PbGeF6 (space group R-3); r²SCAN; incompressibility: 56 GPa
HfTeO<sub>4</sub> (space group Pca2<sub>1</sub>, No. 29); r²SCAN+D4; lowest Γ-point optical vibrational wavenumber: 48 1/cm; frequency of the highest optical mode at the Γ point (LO–TO splitting included): 781 1/cm; out-of-plane static dielectric constant: 18.89
K4CuIn5Se10 (space group Cc); r²SCAN, at 0 K, by one route; spontaneous polarization: 3.8 μC/cm²
InSbS<sub>3</sub> (space group Pnma, No. 62); r²SCAN+rVV10; incompressibility: 36 GPa
zinc cobalt rhodium oxide ZnCoRhO<sub>4</sub> (space group Imma, No. 74); HSE; calculated direct band gap: 2.55 eV
cadmium zinc oxide CdZn<sub>2</sub>O<sub>3</sub> (space group Imm2, No. 44); r²SCAN; calculated direct band gap: 0.52 eV
vanadium aluminum carbide MAX phase, spin-orbit: if heavy; r²SCAN; r2SCAN resistivity of a square wire of width 8 nm at 300 K, including any spin-orbit correction: 22.0 μΩ·cm
Co-Ga-Al compound CoGa<sub>4</sub>Al (space group I4/mcm, No. 140), (112) slab, non-spin-polarized; r²SCAN; specific surface energy: 1.08 J/m2
Cs<sub>3</sub>VTe<sub>3</sub>S (space group Pnma, No. 62); r²SCAN+rVV10; theoretical density: 4.33 g/cc; energy above the lowest-energy combination of other phases: 43 meV/atom; E<sub>coh</sub>: 3.35 eV per atom
Re-Ru-Os compound ReRuOs (space group Cmcm, No. 63); r²SCAN; TDDFT absorption depth at 30.4 nm: 23.9 nm; TDDFT absorption depth at 58.4 nm: 3.7 nm; TDDFT reflectance at 30.4 nm: 0.85 %; TDDFT reflectance at 58.4 nm: 42.4 %
MgSiN<sub>2</sub> (magnesium silicon nitride) (space group P-4m2, No. 115); r²SCAN; heat of formation: -1.20 eV per atom
Er-Hg compound ErHg (space group Pm-3m, No. 221), (211) slab; r²SCAN; specific surface energy: 1.14 J/m2
V2Co3Sn2 (space group I4/mmm); r²SCAN; heat of formation: 0.02 eV per atom
Sn<sub>3</sub>Si<sub>4</sub>As<sub>3</sub>P<sub>4</sub> (space group P-6, No. 174), temperature: 300; Boltzmann equation in r²SCAN+rVV10; average κ<sub>L</sub> at 300 K (BTE, r2SCAN): 31.20 W/mK; mean phonon Γ/ω (r2SCAN+vdW, 300 K): 0.5 %; coherence fraction κ<sub>C</sub>/(κ<sub>P</sub> + κ<sub>C</sub>) at 300 K from r2SCAN BTE calculations: 2.28 %
palladium gold oxide Pd<sub>5</sub>Au<sub>2</sub>O<sub>8</sub> (space group Cc, No. 9), non-spin-polarized; r²SCAN; theoretical density: 8.83 g/cc; E<sub>coh</sub>: 3.74 eV per atom; electronic density of states at the Fermi level N(E<sub>F</sub>): 0.094 per eV per atom
KMgHF2 (space group P2/m); r²SCAN+rVV10; calculated VBM–CBM gap: 5.91 eV